We ran TASK on interstitial H near the interface of monoclinic HfO2(001) on amorphous SiO2 (3.4 Å into the amorphous SiO2 from interface 2, bonded to 1 O at charge +1, bonded to 1 Si at charge -1) (remark: one site in one model; a metastable level in HSE06; the same calculation in HSE06 missed its lab check) and found that its height of the 0/-1 charge-state transition level above the valence band maximum of monoclinic HfO2 is 2.09 eV.